Computed values

An O atom (bonded to 2 In and 2 Zn at 1.99 to 2.50 Å) in amorphous InGaZnO4 cooled from the melt at 270 K/ps (quenched sample no. 2, free of defects) was studied in r2SCAN with semicore states (remark: such values missed their lab check; a learned potential made the glass; the sign means little, as η is near 1), where its oxygen-17 quadrupolar coupling C_Q equals 3.41 MHz.
Within ωB97M-V with measured sublimation enthalpies, the reaction Ir(acac)(CO)2(g) + 19/4 O2(g) → Ir(s) + 3 CO2(g) + 4 CO(g) + 7/2 H2O(g) (acac: acetylacetonate) (remark: this method missed its lab check) is found to have a reaction enthalpy ΔH at T = 298 K of -18.27 eV.
the surface reaction cyclo[CH(SiH3)CHCHCHCH](ads) → Cp(ads) + SiH3(ads) on Si-terminated IrSi(011) in the b < a < c setting was studied in harmonic transition-state theory on r2SCAN+rVV10//rev-vdW-DF2 (remark: the same calculation in rev-vdW-DF2 missed its lab check on barriers; a much lower path may exist; it probably has a faster way to split), where its lg(k_fwd/s⁻¹) at 200 °C equals -9.7, its lg(k_fwd/s⁻¹) at 300 °C equals -5.9, its lg(k_fwd/s⁻¹) at 400 °C equals -3.2, its log10 of the reverse reaction rate per site in s⁻¹ at unit coverages and 300 °C equals -14.9 and its log10 of the reactive uptake coefficient per gas-surface collision at T = 300 °C equals -7.0.
Within rev-vdW-DF2//r2SCAN+rVV10, the reaction BCl3(g) + H* → BCl2* + HCl(g) (exchange with a surface group; the two bonds swap partners) at a surface Ge atom on H-terminated Ge(111) (periodic surface cell, 1.25 nm²) (remark: not checked against measurements) is found to have an activation barrier relative to the adsorbed state of 1.29 eV, an E_TS relative to separated reactants of 1.07 eV, an E_b,rev referenced to the adsorbed products of 0.72 eV and an effective energy barrier including the desorption step (largest climb from any state to any later state) of 1.29 eV.
A Cl atom occupying a S lattice site neighboring a N atom occupying a S lattice site in tungstenite (tungsten disulphide) (space group P63/mmc, No. 194) (2H polytype, at the measured lattice, charge 0, C3v symmetry, local vibrational mode: the highest of 3, 2-fold degenerate) was studied in RPBE, where its mode frequency (harmonic) equals 614 1/cm.
Within harmonic transition-state theory on RPBE//rev-vdW-DF2, the surface reaction SiH3F_ads → SiH2F_ads + H_ads on single-crystal W(110) (remark: it probably has a faster way to split) is found to have a lg(k_fwd/s⁻¹) at 200 °C of 12.7, a lg(k_fwd/s⁻¹) at 300 °C of 12.7, a lg(k_fwd/s⁻¹) at 400 °C of 12.8, a log10 of the reverse reaction rate per site in s⁻¹ at unit coverages and 300 °C of 9.6 and a log10 of the reactive uptake coefficient per gas-surface collision at T = 300 °C of 0.0.
Within r2SCAN meta-GGA, an Al atom occupying a Ti lattice site neighboring a N atom occupying an O lattice site in anatase titania (most stable geometry for each charge state) (remark: the supercell may bias an open shell's anisotropy; not checked against measurements) is found to have a min eig(P_ij), elastic dipole tensor, q = +1, E_F − E_VBM = 0 (positive for expansion) of 2.3 eV, a second-largest principal value of the elastic dipole tensor P_ij at q = +1 with the Fermi level at the valence band edge (positive sign for expansion) of 12.1 eV and a largest principal value of the elastic dipole tensor in charge state +1 with the Fermi level at the VBM (positive for lattice expansion) of 13.5 eV.
A Ga atom (bonded to 4 O; 3.43 Å from the defect) at an O vacancy (charge 0; the missing O was bonded to 1 Ga and 2 Zn; nearest metals Ga at 1.6 Å, Zn at 1.7 Å, Zn at 1.8 Å, In at 3.0 Å and Ga at 3.4 Å) in a-InGaZnO (In:Ga:Zn = 5:1:3) was studied in r2SCAN meta-GGA (remark: such values missed their lab check; a learned potential made the glass), where its NQCC C_Q for Ga-71 equals -10.5 MHz and its EFG asymmetry parameter η equals 0.37.
Within HSE06-D3//r2SCAN+rVV10, EtI adsorbed on bare α-MoO3(010) (not dissociated, surface concentration 0.77E14 cm-2) (remark: not checked against measurements) is found to have an electronic adsorption energy ΔE_ads, exothermic negative of -0.41 eV.
cyclopentadienyl on Al3Sc(111) with mixed Al–Sc termination (cell cross-section 2.03 nm^2) was studied in RPBE//rev-vdW-DF2 (remark: not checked against measurements), where its mean formation energy per adsorbate at 0.5 per nm², against CH4(g) and H2(g) equals 5.85 eV, its mean formation energy per adsorbate at 1.0 per nm², against CH4(g) and H2(g) equals 5.90 eV, its mean formation energy per adsorbate at 1.5 per nm², against CH4(g) and H2(g) equals 5.96 eV, its mean formation energy per adsorbate at 2.0 per nm², against CH4(g) and H2(g) equals 6.04 eV and its mean formation energy per adsorbate at 2.5 per nm², against CH4(g) and H2(g) equals 6.14 eV.
Within rev-vdW-DF2, the reaction 4 RuSi(s) + [RuCl2(CO)3]2(g) → 3 SiO2(s) + 6 Ru(s) + 6 C(s) + SiCl4(g) (remark: this method missed its lab check, putting depositions too far uphill) is found to have a ΔE_el for the reaction of -14.03 eV, a reaction Gibbs energy at 200 °C with all gaseous species at partial pressures of 1 bar of -12.64 eV, a reaction Gibbs energy at 300 °C with all gaseous species at partial pressures of 1 bar of -12.37 eV and a reaction Gibbs energy at 400 °C with all gaseous species at partial pressures of 1 bar of -12.09 eV.
Within PBE0-D3(BJ)//ωB97X-D3(BJ), the gas-phase ion-pair formation e⁻ + ZnMe(NC4H8) → Zn(NC4H8)⁺ + CH3⁻ + e⁻ (ligand: pyrrolidino) (remark: not checked against measurements) is found to have a thermochemical threshold at 0 K of 10.08 eV.